Calculated properties

[DFT-HSE06] Au2CrPd (#123): cell volume per atom = 16.4 Å³ per atom
[DFT-r2SCAN] Hf3Te (#221): electronic density of states near the Fermi level (within about 0.2 eV) = 0.915 states/eV per atom, ⟨v_F⟩ = 3.769 10⁵ m/s, intraband plasma frequency ω_p (isotropic average) = 4.670 eV, directionally averaged resistivity–mean free path product = 11.29 10⁻¹⁶ Ω m²